Computed values

HSE06 gives the O-Ti pair (O_C–Ti_Si) in 4H-silicon carbide (4H polytype, charge -1, spin 1/2, on the hexagonal site of C and the quasi-cubic site of Si, about Cs symmetry, nucleus: Si with 4 C at 1.84 to 1.89 Å, 3.32 Å from the atom with the most spin, mean of 2 alike) (remark: the isotropic part lacks core polarization) an isotropic ²⁹Si hyperfine coupling a of -17.2 MHz and an axial ²⁹Si hyperfine coupling b (A∥ = a + 2b) of -1.35 MHz.